First-principles data

When CaAg6Si2 (space group P4/mmm, #123) is calculated with DFT-PBEsol, the volume is 17.8 Å³ per atom. We ran MACE-MPA-0 (machine-learned potential) on BaGa2GeO6 (space group R3, #146) (R3-type order, 67% pairs of dissimilar atoms) and found that its volume is 14.6 Å³ per atom. We ran DFT-r2SCAN on ScAuAl (space group P-62c, #190) ((10-10) plane strained biaxially by +0.8%) and found that its volume is 18.6 Å³ per atom. We ran PET-OMat-S+D3(BJ) (machine-learned potential) on InGa7Te2Se6 (space group P3m1, #156) ((0001) plane strained biaxially by +0.8%) and found that its volume is 26.7 Å³ per atom.